Simulation summary

[r2SCAN+rVV10 shifted to the HSE06 gap] cubic ordered TlBr₀.₅Cl₀.₅ [Fm3̄m, No. 225]: RI (long-wavelength limit) = 2.35, clamped-ion dielectric permittivity ε(∞) = 5.52, refractive index n (λ = 589 nm) = 2.50, threshold energy for direct absorption of 1 per micrometer = 2.55 eV, calculated blueshift of the absorption onset from the bandgap = 0.03 eV, threshold energy for direct absorption of 10 per micrometer = 3.76 eV